Computed values

formula; symmetry; functional; remark; magnetic moment per atom [Bohr magnetons per atom]
LiNdO8W2; I-4, no. 82; r2SCAN meta-GGA; 4f moments left out; 0.00
Sm3Ru2GaGe2; Cmcm; r2SCAN meta-GGA; 4f moments left out; 0.00